Calculated properties

r²SCAN+rVV10 gives a surface Si atom (bonded to 3 Ge, and to C of the adsorbate; 0.4 Å below the adsorbate-free surface's top heavy atom) beside reacted AlMe3 (split into C2H6Al (on Ge and Si) and CH3 (on Si)) on bare Si0.5Ge0.5(100), with buckled dimers (p(2×2)) (coverage 0.82 per nm²) (remark: one random arrangement of the alloy; other products may be lower) a d_min(Si–Ge) of 2.39 angstrom, a longest Si-Ge bond distance of 2.44 angstrom and a surface–adsorbate Si–C bond length of 1.88 angstrom.